rhombohedral Al₁₂NiCo₃Ta₈ (space group R3̄m) (under 5 GPa) was studied in TASK, where its DOS within ~0.4 eV of EF equals 0.650 states/eV per atom.
CdInAsS (space group R3m) was studied in SOGGA, where its bulk modulus K equals 59 GPa.
cubic PdCs₂F₆ (space group Fm3̄m) was studied in DFT-PBEsol, where its bulk modulus K equals 17 GPa.
Within hybrid DFT (HSE06), orthorhombic silver tetrathioarsenate (space group Pmn2₁) is found to have a theoretical min. direct gap of 1.717 eV and a hole eff. mass (directional harmonic avg.) of 0.672 m0.
trigonal NiCo₂HfSi₅ (space group P3m1) (-0.8% axial strain in the [0001] direction) was studied in DFT (r2SCAN), where its length of lattice vector a equals 3.855 angstrom, its c-axis lattice parameter equals 9.619 angstrom, its mass density equals 6.646 g/cm3, its mean distance to the closest neighbouring atom equals 2.308 angstrom, its shortest bond length from Si to its first coordination sphere equals 2.230 angstrom and its first-shell Si bond distance (max.) equals 2.846 angstrom.
Mg2ScBiO6 (space group R3) was studied in WC, where its theoretical band gap equals 2.02 eV.
monoclinic diindium trioxide (space group C2/m) (under 5 GPa) was studied in DFT (r2SCAN), where its effective mass of electrons equals 0.17 m0. As measured, In2O3 (Ia-3) at ambient pressure has an electron mass of 0.3 m_e (crystalline).
Within DFT-PBEsol, cubic Sn₄As₃P (space group Pm3̄m) (remark: doubtful) is found to have a mean distance to the closest neighbouring atom of 2.834 angstrom.
Within DFT-PBEsol, PbGe2SSe2 (space group P3m1) is found to have a length of lattice vector a of 3.985 angstrom, a c-axis lattice parameter of 19.96 angstrom, a mass density of 6.563 g/cm3 and a mean distance to the closest neighbouring atom of 2.754 angstrom.
hexagonal arsenic(II) sulfide (space group P6₃/mmc) was studied in rev-vdW-DF2, where its DOS within ~0.2 eV of EF equals 0.470 states/eV per atom, its average Fermi velocity equals 8.746 10⁵ m/s and its energy difference ΔE with respect to the C2/c phase equals 347.7 meV/atom.
Within DFT (LDA), trigonal SnVS₂Se₂ (space group P3̄m1) is found to have a magnetic moment per atom of 0.15 μB/atom.
Co2Ag3Ir3 (space group Amm2) was studied in DFT-PBEsol, where its magnetic moment per atom equals 0.46 μB/atom.